a single Ta adatom at an A step (with a square microfacet) of Hf(0001) was studied in transition-state theory on r2SCAN+rVV10 with PBEsol's prefactor (remark: this method missed its lab check on barriers; functionals disagree on its spin; the slab's magnetism may be an artefact; the prefactor is assumed, and may be tenfold off), where its exchange rate per path for step descent at 25 °C equals 160 s⁻¹, its exchange rate per path for step descent at 100 °C equals 15000 s⁻¹, its exchange rate per path for step descent at 250 °C equals 2.7e+06 s⁻¹ and its exchange rate per path for step descent at 400 °C equals 4.9e+07 s⁻¹.